{"compound": "an O vacancy with added N near the interface of amorphous Al2O3 on amorphous In3GaZn2O8", "system": "2.6 Å into the amorphous In3GaZn2O8 from interface 1", "method": "r²SCAN", "remark": "one site in one model; the glass itself may hold the carrier; includes a wider rearrangement of the stack; the same calculation in HSE06 missed its lab check", "thermodynamic charge-state transition energy (+3/+2) measured from the valence band top of amorphous In3GaZn2O8 [eV]": 0.41, "thermodynamic charge-state transition energy (+2/0) measured from the valence band top of amorphous In3GaZn2O8 [eV]": 0.59, "thermodynamic charge-state transition energy (+2/-1) measured from the valence band top of amorphous In3GaZn2O8 [eV]": 0.65}
{"compound": "oxygen interstitial close to the amorphous HfO2/amorphous In3GaZn2O8 interface", "system": "1.0 Å into the amorphous HfO2 from interface 1, bonded to 1 In + 2 O at charge +2, bonded to 1 Hf + 1 In + 1 Zn at charge -2", "method": "TASK", "remark": "one site in one model; a metastable level in HSE06; the glass itself may hold the carrier; the same calculation in HSE06 missed its lab check", "thermodynamic charge-state transition energy (0/-1) measured from the valence band top of amorphous In3GaZn2O8 [eV]": 0.66, "thermodynamic charge-state transition energy (-1/-2) measured from the valence band top of amorphous In3GaZn2O8 [eV]": 0.32}